At the LAK on r2SCAN geometries level, a Ga atom (bonded to 4 O; 3.01 Å from the defect) at an O vacancy holding one H (charge +1; as H on metal; the missing O was bonded to 2 In and 1 Ga; nearest metals Ga at 1.9 Å, In at 2.1 Å, In at 2.5 Å, Ga at 3.5 Å and In at 3.5 Å) in a-InGaZnO$_4$ (cooling rate 270 K/ps) (remark: such values missed their lab check; a learned potential made the glass) shows a quadrupole interaction constant C_Q of the ⁷¹Ga nucleus of 19.6 MHz.